First-principles data

orthorhombic YSc3O6 in Pmn21; r2SCAN; G_H: 56.82 GPa; Hill Young's modulus E_H: 150.1 GPa; formation energy referenced to the Pnma phases of Sc2O3 and Y2O3: 58.08 meV atom⁻¹; polycrystalline Poisson's ratio ν (Hill average): 0.321; longitudinal acoustic velocity (polycrystalline average): 6.695 km s⁻¹; polycrystalline shear wave velocity: 3.440 km s⁻¹
ZrTiSe4 in P2/m, Pt substituting for Ti, 1 in 4; rVV10; energy of substitution: 2.68 eV
trigonal MgCd2STe2 in P3m1, indium-for-cadmium substitution (next to 3 S and 1 Te), 1 out of 8; LDA (remark: doubtful: it includes the strain energy of another functional's geometry); energy of substitution: 0.55 eV
2H-strontium nickelate; PBEsol+DMFT; calculated energy gap: 1.85 eV